Computed values

Ti3SnO8 (P2)
functional: HSE06, of the electrons alone, at long wavelengths
optical birefringence: 0.138
index of refraction: 2.301

Cu2Al2Te3Se (#5)
functional: AMSET without the carriers' screening of phonons (r2SCAN's bands fitted to HSE06's, with spin-orbit coupling)
relative contribution of polar optical phonons to hole scattering in the pure crystal at 600 K: 96 %
p-type power factor anisotropy at 600 K (AMSET, best-axis peak over worst-axis value at the same doping): 1.2
doping-optimised p-type AMSET power factor along the most favourable axis at 600 K: 22.0 μW/(cm K²)
p-type conductivity at p = 10¹⁹ cm⁻³ and 600 K (AMSET): 53 S/cm
hole drift mobility μ computed using AMSET at a carrier density of 10¹⁹ cm⁻³ and 600 K: 33 cm²/(V s)

TaZnGa2 (#123), spin-orbit: if heavy
functional: the Boltzmann equation for a metal (on r2SCAN's electron-phonon coupling, with PBEsol's spin-orbit correction)
electron-phonon resistivity ρe-ph at T = 300 K: 25.47 μΩ cm
phonon-limited resistivity at 300 K along the most conductive direction (r2SCAN, with any spin-orbit correction): 24.69 μΩ cm
resistivity along the most resistive direction divided by that along the least resistive (r²SCAN, any spin-orbit correction included): 1.05
electron λ_mfp (300 K, r2SCAN, any SOC correction applied): 4.0 nm
Drude relaxation time at 300 K (r2SCAN, with any spin-orbit correction): 4.2 fs
r2SCAN resistivity of a square wire of width 8 nm at 300 K, including any spin-orbit correction: 35.2 μΩ cm

Sr2PtCu (#11)
functional: DFT (r2SCAN)
magnetic moment: 0.00 Bohr magnetons per atom

rhombohedral cuprous ferrite
functional: r2SCAN+U+rVV10
bulk modulus K: 163 GPa
experiment: bulk modulus 156 GPa (delafossite, powder, 3rd-order Birch-Murnaghan fit, high-pressure XRD)

Gd3CuO6 (#2)
functional: HSE06, on the structure from r2SCAN+U
high-frequency dielectric constant: 4.74

Sc2Ti3Si4 (P21/c), (100) surface
functional: DFT (r2SCAN)
γ_surf: 1.75 J/m^2

InGeBi (Pnma)
functional: r2SCAN+rVV10, from the optical spectrum
intraband plasma frequency: 6.21 eV